Calculated properties

compound; symmetry; system; functional; remark; gallium-69 contact hyperfine constant [MHz]; dipolar hyperfine coupling T(⁶⁹Ga) (A∥ = A_iso + 2T) [MHz]
wurtzite GaN; P63mc; Cd on Ga's site next to S on N's site, charge +1, spin 1/2, about C1 symmetry, nucleus: Ga with 4 N at 1.93 to 1.95 Å, 1.95 Å from the atom with the most spin, the lower in isotropic coupling's size of 2 such; r2SCAN on HSE06 geometries; "the isotropic part lacks core polarization; in a test radical the isotropic part was over 25% off the all-electron value"; -59.9; 1.46